Calculated properties

Calculations on iron(II,III) oxide (P2/m) with r²SCAN+U yield a hole mass (along b) of 2.1 m_e, a hole mass (along a) of 2.5 m_e and a hole mass (along c) of 40 m_e.
Calculations on ReSr3O6 (P2_1/c) with r2SCAN yield a magnetisation of 0.079 T and a spin polarisation at Fermi level of 100 %.
Calculations on GaMn3Ti4 (P4/mmm) with r2SCAN yield a mean Bader charge (Ti) of 1.13 e, a mean Bader charge (Mn) of -1.15 e and a mean Bader charge (Ga) of -1.08 e.
With r²SCAN+rVV10, we obtain for ordered BaSe0.5S0.5 (R-3m) a field gradient Vzz (S) of -0.29 ×10²¹ V/m², a field gradient's asymmetry (S) of 0.00, a quadrupole coupling size (S) of 0.484 MHz and a highest NQR line (S) of 0.242 MHz.